Computed values

bond-breaking step N2H4* → NH2NH* + H* on chlorine-precovered rhodium (111), 4.0 Cl nm⁻², periodic surface cell of 1.01 square nanometres | harmonic transition-state theory on RPBE//rev-vdW-DF2 | log10 of the forward rate constant in s⁻¹ (200 °C) 3.5 | log10 of the forward rate constant in s⁻¹ (300 °C) 5.2 | log10 of the forward rate constant in s⁻¹ (400 °C) 6.4 | log10 of the backward rate constant in s⁻¹ (300 °C, per site at unit coverages) 5.4